Calculations on Ga- and Nb-codoped o-ZrO₂ (Pca2₁), Ga at 6.25% and Nb at 6.25% of the cation sublattice (unstressed, disorder represented by a single Zr₂₈Ga₂Nb₂O₆₄ quasirandom cell) with PBEsol yield a mean static relative permittivity at constant strain of 27.8, a long-axis (a) static dielectric constant, strain-clamped of 22.6, a κ along b (static, fixed strain) of 30.7 and a static dielectric constant along the polar c axis at fixed strain of 30.2.